{"compound": "Rh", "space_group": "Fm-3m", "system": "Ag on Rh's site at the coherent twin boundary on (111)", "method": "DFT-r2SCAN", "remark": "not checked against measurements", "E_seg at the site nearest the fault plane, negative for binding [eV]": -0.064}
{"compound": "bare alpha-Al2O3 (0001)", "system": "surface Al atom (bonded to 3 O, and to C of the adsorbate; 0.4 Å above the adsorbate-free surface's top heavy atom) beside intact adsorbed ZnEt2, coverage 0.73 × 10¹⁴ cm⁻²", "method": "r2SCAN+rVV10", "remark": "at best metastable, as a reacted form is lower", "shortest Al–O bond [angstrom]": 1.72, "largest bonded Al–O distance [angstrom]": 1.77, "surface–adsorbate Al–C bond length [angstrom]": 2.13}
{"compound": "amorphous indium-gallium oxide (1:5 In:Ga)", "system": "O atom (bonded to 3 Ga; 3.17 Å from the defect) at an O vacancy holding one H (charge -1; as H on metal; the missing O was bonded to 3 Ga; nearest metals Ga at 1.6 Å, In at 1.8 Å, Ga at 2.1 Å, Ga at 3.1 Å and Ga at 3.4 Å)", "method": "DFT-r2SCAN", "remark": "not checked against measurements; a learned potential made the glass; metals trap two of the electrons, and in HSE06 such forms are almost never as stable as charge +1; without the cell's charged background, about 0.2 eV higher per unit of positive charge; with the core hole its sign may differ", "initial-state ΔBE(O 1s) vs. the O mean in the defect-free film [eV]": -0.02, "defect-induced initial-state shift in the O 1s binding energy of the same atom [eV]": -0.08}
{"compound": "the gas-phase ion-pair formation e⁻ + TaCl(NH2) → TaCl⁺ + NH2⁻ + e⁻", "method": "ωB97M-V//ωB97X-D3(BJ)", "remark": "not checked against measurements; a ground state's spin is unsure; spin-contaminated", "reaction threshold energy from thermochemistry at 0 K [eV]": 11.53}
{"compound": "CHC* dissociation into C2* and H* on the Si-terminated C49-TiSi2(021) surface (a < c < b)", "method": "rev-vdW-DF2", "remark": "not checked against measurements", "surface reaction energy ΔE, each adsorbate in its own cell [eV]": 0.37}
{"compound": "gas-phase formation of Zn(C2H5)(HCOO) and C2H6 from Zn(C2H5)2 and HCOOH by protonolysis", "method": "ωB97X-D3(BJ)", "Zn–C interatomic distance for the bond that reacts in the first reactant [angstrom]": 1.96, "Mayer bond index for the Zn-C bond that reacts in the first reactant": 0.97, "Hirshfeld atomic charge on zinc in reactant 1 [e]": 0.48, "r(H-O) for the reacting bond of reactant 2 [angstrom]": 0.97, "second-reactant Mayer bond order for the H–O bond that undergoes reaction": 0.95}
{"compound": "YPd2Sn", "space_group": "Fm-3m", "system": "r2SCAN structure", "method": "DFT-r2SCAN", "remark": "the lattice has imaginary phonons at 295 K in one or more functionals", "ρ₀λ product (constant mean free path approximation) [×10⁻¹⁶ Ω m²]": 14.3}
{"compound": "CH(ads) on Mo(111)", "system": "lateral cell area: 1.2 nm²", "method": "RPBE//rev-vdW-DF2", "remark": "the surface itself rearranges; at best metastable in rev-vdW-DF2", "mean energy of formation per adsorbate from CH4(g) and H2(g) at 10.0 per nm² [eV]": 1.27, "mean energy of formation per adsorbate from CH4(g) and H2(g) at 10.8 per nm² [eV]": 1.38, "mean energy of formation per adsorbate from CH4(g) and H2(g) at 11.6 per nm² [eV]": 1.42}
{"compound": "electron-attachment-induced NC4H8 loss from gas-phase SiH3(NC4H8) giving SiH3⁻", "system": "ligand: pyrrolidino", "method": "B2GP-PLYP-D3(BJ)//ωB97X-D3(BJ)", "remark": "not checked against measurements", "reaction threshold energy from thermochemistry at 0 K [eV]": 2.53}
{"compound": "bare (111) face of copper", "system": "reaction Ta(NMe2)5 → C10H29N5Ta* + H* (by C-H scission; Ta(NMe2)5 = pentakis(dimethylamido)tantalum) at a full inhibitor layer of acetic acid (bound by AcOH → C2H3O2* + ½ H2; 6.7 per nm²), at a gas pressure of 10 Pa, in a 1.48 nm² simulation cell", "method": "transition-state theory on rev-vdW-DF2//r2SCAN+rVV10", "remark": "not checked against measurements; a higher saddle may lie on the way; a product has no bond to the surface, and might desorb; assumes that the H is carried off; the inhibitors move aside, over an unknown barrier; with estimated vibrations", "log10 of the net rate per site in s⁻¹ at 150 °C, for this reaction in the absence of competing ones": -30.7, "log10 of the net rate per site in s⁻¹ at 250 °C, for this reaction in the absence of competing ones": -25.2, "log10 of the net rate per site in s⁻¹ at 350 °C, for this reaction in the absence of competing ones": -21.4}
{"compound": "gas-phase reaction PH2(tBu) + NH3 → PH(tBu)(NH2) + H2", "method": "CCSD(T)//PBE0-D3(BJ)", "remark": "not checked against measurements", "enthalpy change of the reaction at 298 K [kJ mol⁻¹]": 21.7}
{"compound": "bare (0001) face of ruthenium", "system": "tricarbonyl(1,3-cyclohexadiene)ruthenium adsorbed, slab cell with a surface area of 1.01 nm²", "method": "transition-state theory on optB88-vdW//r2SCAN+rVV10", "remark": "not checked against measurements", "Arrhenius E_des for intact molecular desorption at 250 °C [eV]": 3.27, "log10 of the first-order rate constant for molecular desorption in s⁻¹ at 150 °C": -18.2, "log10 of the first-order rate constant for molecular desorption in s⁻¹ at 250 °C": -10.7, "log10 of the first-order rate constant for molecular desorption in s⁻¹ at 350 °C": -5.6, "log10 of the first-order rate constant for molecular desorption in s⁻¹ at 450 °C": -2.0}
{"compound": "amorphous InGaZnO4 (cooled at 3 K/ps)", "system": "O atom (bonded to 2 In, 1 Ga and 1 Zn; 3.24 Å from the defect) at an O vacancy holding one H (charge +1; as H on metal; the missing O was bonded to 3 In; nearest metals In at 1.9 Å, In at 2.2 Å, In at 2.3 Å, Ga at 2.9 Å and Ga at 3.5 Å)", "method": "LAK on r2SCAN geometries", "remark": "such values missed their lab check; a learned potential made the glass; the sign means little, as η is near 1", "¹⁷O quadrupolar coupling constant C_Q [MHz]": 1.57}
{"compound": "a Si vacancy near the interface of pseudomorphic Si0.75Ge0.25 on Si(001)", "system": "2.0 Å into the Si from interface 1, at a site bonded to 4 Si", "method": "DFT-HSE06", "remark": "one site in one model; one charge is only metastable; a nearby site is lower; a lower state of another sort isn't counted; this method missed its lab check", "Et − Ev (+1/0), Si [eV]": 0.14, "(+1/0) charge transition level below the CBM of Si [eV]": 0.98}
{"compound": "splitting of BiH(g) into atomic bismuth and atomic hydrogen", "method": "ωB97M-V//ωB97X-D3(BJ)", "remark": "not checked against measurements", "0 K bond dissociation energy [eV]": 2.24}
{"compound": "Sb interstitial in hydrogenated amorphous silicon carbonitride (a-SiCN:H, 39 at.% H)", "system": "EF at midgap", "method": "PBEsol on r2SCAN geometries", "remark": "not checked against measurements; the glass is a bond-switching model", "equilibrium charge state [e]": 0.00}
{"compound": "P63mc phase of GaN incorporating 1.2×10²¹ O atoms per cm³ in place of 2.78% of its N atoms", "system": "neutral dopants on a regular lattice, r2SCAN cell of the dopant-free crystal, SOC off", "method": "TASK on r2SCAN geometries", "remark": "not checked against measurements", "ratio of free-electron concentration to dopant concentration": 1}
{"compound": "amorphous RuO2 film on Ru(0001) bearing 3.8 OH/nm² (model of the native oxide on Ru)", "system": "tetrakis(dimethylamido)hafnium adsorbed on a full inhibitor layer of acetic acid (bound by AcOH + OH* → C2H3O2* + H2O; 3.8 per nm²), slab cell with a surface area of 1.57 nm²", "method": "transition-state theory on rev-vdW-DF2//r2SCAN+rVV10", "remark": "not checked against measurements; its electronic state is in doubt; one patch of a glass that a learned potential made; with estimated vibrations", "log10 of the first-order rate constant for molecular desorption in s⁻¹ at 150 °C": 11.6}
{"compound": "excess carbon atom in a-WSi2", "system": "averaged over the simulated samples", "method": "r2SCAN on a learned potential's geometries", "remark": "a learned potential made the glass", "mean hop length along the easiest endless path [Å]": 1.2}
{"compound": "reaction Ni(Me-amd)2(g) + 2/3 Si3H8(g) → NiSi2(s) + 2 CH3NC(CH3)NCH2(g) + 11/3 H2(g)", "system": "Me-amd: N,N'-dimethylacetamidinate", "method": "RPBE//rev-vdW-DF2", "remark": "this method missed its lab check, putting depositions too far uphill", "reaction energy without zero-point or thermal corrections [eV]": 0.38, "Gibbs reaction energy at 200 °C, all gases at 1 bar each [eV]": -2.30, "Gibbs reaction energy at 300 °C, all gases at 1 bar each [eV]": -2.77, "Gibbs reaction energy at 400 °C, all gases at 1 bar each [eV]": -3.25}
{"compound": "neutral Ni atom interacting with a neutral Hf atom in vacuum", "system": "head-on impact, CM-frame energies, lowest electronic state obtained", "method": "scalar-relativistic Hartree-Fock", "remark": "not checked against measurements; lacks spin-orbit coupling, which matters here", "closest-approach distance at 10 eV [angstrom]": 1.615, "closest-approach distance at 30 eV [angstrom]": 1.315, "closest-approach distance at 100 eV [angstrom]": 1.058}
{"compound": "α-cristobalite SiO2(101) with 4.9 single silanols per nm²", "system": "reaction Ge-O-H* + Hf(NMe2)4 → Ge-O-Hf(NMe2)3* + HNMe2 (next cycle's ligand exchange; following O-H* + GeCl4 → O-GeCl3* + HCl and then O-GeCl3* + H2O → O-GeCl2(OH)* + HCl and then O-GeCl2(OH)* + H2O → O-GeCl(OH)2* + HCl and then O-GeCl(OH)2* + H2O → O-Ge(OH)3* + HCl; the grafted Ge is bonded to one O of the surface), 1.63 nm² cell", "method": "rev-vdW-DF2//r2SCAN+rVV10", "remark": "not checked against measurements; other bonds change too", "energy change on going from the separated reactants to the separated products [eV]": -1.22}
{"compound": "Nb/N co-substituted polar orthorhombic HfO2, Nb at 3.12% of the cation sublattice and N at 1.56% of the anion sublattice", "system": "fully relaxed, one Hf31NbO63N SQS, uniform switching through the tetragonal P4_2/nmc structure", "method": "r2SCAN+rVV10", "average anion displacement during polarization switching, measured against the cations [angstrom]": 0.571, "mean effective charge of an anion over its switching displacement [e]": -1.95}
{"compound": "gaseous Hf(OtBu)2⁻", "system": "doublet, anion of: bis(tert-butoxo)hafnium", "method": "ωB97X-D3(BJ)", "Hf partial atomic charge (Hirshfeld) [e]": -0.14, "Hirshfeld charge on each tert-butoxo ligand [e]": -0.43, "Hirshfeld atomic spin population of hafnium": 0.99, "Hirshfeld spin population on each tert-butoxo ligand": 0.01}
{"compound": "a 4-atom Au cluster on monolayer 1T-HfS2", "system": "lowest form found, unreacted with the surface", "method": "DFT-PBEsol", "remark": "the same calculation in r2SCAN+rVV10 missed its lab check", "excess energy per atom relative to the bulk metal [eV]": 1.36, "mean adsorption energy per atom relative to free atoms (positive = exothermic) [eV]": 2.38, "energy required to break up into separate 2- and 2-atom clusters on the surface [eV]": 1.29}
{"compound": "gas-phase dissociative ionization e⁻ + MoCl(NCMe) → Mo(NCMe)⁺ (rearranged) + Cl + 2 e⁻", "system": "NCMe: acetonitrile", "method": "ωB97M-V//ωB97X-D3(BJ)", "remark": "not checked against measurements; a ground state's spin is unsure", "reaction threshold energy from thermochemistry at 0 K [eV]": 9.99}
{"compound": "amorphous oxide with a metal composition of In:Ga:Zn = 1:1:2", "system": "Ga atom (bonded to 4 O; to 5 O without the defect; 3.62 Å from the defect) at interstitial H (charge +1; as a hydroxyl; nearest metals Ga at 2.3 Å, Zn at 2.4 Å, Ga at 2.7 Å, Zn at 2.9 Å and Ga at 3.6 Å)", "method": "LAK on r2SCAN geometries", "remark": "such values missed their lab check; a learned potential made the glass", "quadrupole interaction constant C_Q of the ⁷¹Ga nucleus [MHz]": -13.3}
{"compound": "the reaction WO2Cl2* → WOCl2* + O* on W(110)", "method": "harmonic transition-state theory on r2SCAN+rVV10//rev-vdW-DF2", "remark": "the same calculation in rev-vdW-DF2 missed its lab check on barriers; a pose with a barely broken bond is lower; the saddle has no imaginary mode on a rigid slab; it probably has a faster way to split; further bonds break past the saddle", "log10 k_fwd (s⁻¹) at 200 °C": 10.5, "log10 k_fwd (s⁻¹) at 300 °C": 11.0, "log10 k_fwd (s⁻¹) at 400 °C": 11.3}
{"compound": "dimer-reconstructed Si0.5Ge0.5(100) bearing OH on Si and H on Ge in all dimers, in an alternating left-right pattern along the row", "system": "surface Si atom (bonded to O and 2 Ge, and to O of the adsorbate; 0.9 Å below the adsorbate-free surface's top heavy atom) beside reacted O2 (inserted into a surface Si-Si bond), coverage 0.82 × 10¹⁴ cm⁻²", "method": "r2SCAN+rVV10", "remark": "one random arrangement of the alloy; other products may be lower", "bonded Si–O distance [angstrom]": 1.65, "shortest Si–Ge bond [angstrom]": 2.41, "largest bonded Si–Ge distance [angstrom]": 2.42, "surface–adsorbate Si–O bond length [angstrom]": 1.68}
{"compound": "gas-phase reaction [GaPh3]2 → 2 GaPh3", "method": "a collision-limit estimate on PBE0-D3(BJ)", "remark": "not checked against measurements; the dimer is a loose pair; at the collision or kT/h limit", "log10 of an upper bound on the high-pressure rate constant in s⁻¹ at 200 °C": 13.0}
{"compound": "Ge dangling bond back-bonded to three Ge atoms near the nitrided GeO2/Ge(001) interface", "system": "Ge side of interface 1, d = 0.9 Å", "method": "DFT-HSE06", "remark": "one site in one model; this method failed its lab check on Si and SiC", "Et − Ev (0/-1), Ge [eV]": 0.01, "(0/-1) charge transition level below the CBM of Ge [eV]": 0.66, "0/-1 CTL referenced to the VBM of amorphous GeO2 [eV]": 3.51, "trap depth below the conduction band of amorphous GeO2, 0/-1 transition [eV]": 1.68}
{"compound": "hydroxylated m-ZrO2(-111) surface (4.5 bridging OH/nm²)", "system": "reaction [C2H3O2]* + MoO2Cl2 → Cl* + [C2H3O2]MoO2Cl* at a full inhibitor layer of acetic acid (bound by AcOH + OH* → C2H3O2* + H2O; 4.5 per nm²), less one molecule per cell,, slab cell with a surface area of 1.33 nm²", "method": "ωB97M-V//r2SCAN+rVV10", "remark": "not checked against measurements; from a constrained structure, not a true saddle; the constraint may raise the top", "transition-state energy relative to the separated reactants [eV]": -0.29, "activation barrier from the adsorbed state [eV]": 1.95}